DFT results

DFT-LDA run on ZnSnN2 (P-6m2) finished: ΔHf = 0.52 eV per atom
PET-OMAD-S (machine-learned potential) run on Ga3AlSbP3 (R3m) finished: ΔHf = -0.31 eV per atom
DFT (PBE) run on Ge4SSe3 (Pm) (remark: doubtful: it includes the strain energy of another functional's geometry) finished: ΔHf = -0.23 eV per atom
r2SCAN+D3(BJ) run on BiSbSeTe2 (C2/m) finished: ΔHf = -0.27 eV per atom
DFT (PBEsol) run on Ge3N4 (I-43d) (remark: doubtful: it includes the strain energy of another functional's geometry) finished: ΔHf = -0.14 eV per atom [expt.: Ge3N4 (phase not stated): formation enthalpy = -15.1 kcal/mol (298 K)]
MACE-MPA-0 (machine-learned potential) run on CuMo (R-3m) finished: ΔHf = 0.35 eV per atom
LAK run on Al3N2P (P3m1) finished: ΔHf = -0.96 eV per atom
MS2 run on Sc2GeHfO7 (Cm) (remark: doubtful: it includes the strain energy of another functional's geometry) finished: ΔHf = -3.02 eV per atom
SCAN run on Li2ZrMoO6 (R3) (remark: doubtful: it includes the strain energy of another functional's geometry) finished: ΔHf = -2.73 eV per atom
DFT (PBEsol) run on willemite-II Si3N4 finished: ΔHf = -1.09 eV per atom [expt.: Si3N4 (phase not stated): formation enthalpy = -787.8 kJ/mol (298.15 K)]
DFT (PBEsol) run on GePbC (P3m1) finished: ΔHf = 0.87 eV per atom
DFT (PBE) run on SrZrBi2 (R-3m) finished: ΔHf = -0.57 eV per atom